hybrid DFT (HSE06) gives a P atom occupying a C lattice site in B₄C [Cm, No. 8] (substitutional site 2a, coordination number 6 with B ligands, mean bond length at the site 1.74 Å) (remark: the host's gap may be too narrow; this method missed its lab check) an ε(1+/1-) − E_v of 2.99 eV and an E_c − ε(1+/1-) of 0.81 eV. hybrid DFT (HSE06) gives a Zr atom occupying a La lattice site in A-La₂O₃ (total spin moment of 0 μB in the +1 charge state and 1 μB in the 0 charge state, with a metastable structure in the +1 charge state) an ε(1+/0) − E_v of 4.74 eV and an E_c − ε(1+/0) of 0.50 eV. r2SCAN with HSE06 band edges gives N at an interstitial site in α-AlF₃ (remark: a lower state may be missing; the guest may have taken a host atom's site; an unsure finite-size correction; the carriers may be the host's own; a charge may not be stable; the host's gap may be too narrow) an ε(3+/1+) − E_v of 1.77 eV and an E_c − ε(3+/1+) of 8.75 eV. DFT (r2SCAN) gives a Ba atom occupying a Hf lattice site in monoclinic HfO₂ (net magnetization 1 μB (q = +1), 0 μB (q = 0)) (remark: this method missed its lab check) an ε(1+/0) − E_v of 0.14 eV and an E_c − ε(1+/0) of 4.44 eV. hybrid DFT (HSE06) predicts that interstitial H in BN [F-43m] (remark: a charge may not be stable; the host's gap may be too narrow; not checked against measurements) has an ε(1+/0) − E_v of 3.92 eV, an E_c − ε(1+/0) of 1.87 eV, an ε(0/1-) − E_v of 3.93 eV and an E_c − ε(0/1-) of 1.86 eV. hybrid DFT (HSE06) predicts that C on O's site next to N on O's site in HfZrO4 [Pc] (an ordered alloy, in its lowest form at each charge) (remark: its two charges lie on unlike sites or axes; not checked against measurements) has an ε(3+/1+) − E_v of 2.95 eV, a pressure dependence of the (+3/+1) level above E_V, d(E_T − E_V)/dP of -7 meV/GPa and a pressure dependence of the (+3/+1) level depth below E_C, d(E_C − E_T)/dP of 18 meV/GPa. r2SCAN with HSE06 band edges + a polaron self-interaction correction predicts that an Y atom occupying an Al lattice site in alpha-Al₂O₃ (remark: less sure for a partly filled d or f shell; the host's gap may be too narrow) has an ε(1+/0) − E_v of 1.20 eV and an E_c − ε(1+/0) of 6.91 eV. DD-r2SCAN predicts that the complex formed by a B atom occupying a Ga lattice site and F at an interstitial site in alpha-GaN (ground-state configuration in each charge state) (remark: not checked against measurements) has an ε(0/1-) − E_v of 2.30 eV, a pressure dependence of the (0/-1) level above E_V, d(E_T − E_V)/dP of 10 meV/GPa and a pressure dependence of the (0/-1) level depth below E_C, d(E_C − E_T)/dP of 28 meV/GPa. DD-PBE0 on r2SCAN geometries predicts that one extra Sb atom in porous carbon-doped silicon oxide (SiCOH) with two methyl groups for each three Si (ground-state site in each structural model, averaged over models) (remark: not checked against measurements; the glass is a bond-switching model) has an ε(2+/1+) − E_v of 3.00 eV, an ε(1+/0) − E_v of 5.11 eV and an ε(0/1-) − E_v of 7.71 eV. hybrid DFT (HSE06) predicts that Hf on Al's site in zinc-blende AlAs [F-43m] (remark: spin-orbit coupling matters here, and is left out; less sure for a partly filled d or f shell; this method missed its lab check) has an ε(1+/0) − E_v of 1.78 eV and an E_c − ε(1+/0) of 0.30 eV. hybrid DFT (HSE06) predicts that a Ce atom occupying a W lattice site in 2H-WS₂ (remark: less sure for a partly filled d or f shell; not checked against measurements) has an ε(1-/2-) − E_v of 0.75 eV and an E_c − ε(1-/2-) of 0.84 eV. r2SCAN+rVV10 gives Nb on Mo's site beside N on S's site in free-standing monolayer 2H-MoS2 (remark: such values missed their lab check) an ε(0/1-) − E_v of 0.88 eV, an E_c − ε(0/1-) of 0.88 eV, a vacuum-referenced (0/-1) charge transition level of -5.28 eV, an ε(1-/2-) − E_v of 1.93 eV, an E_c − ε(1-/2-) of -0.16 eV and a vacuum-referenced (-1/-2) charge transition level of -4.23 eV.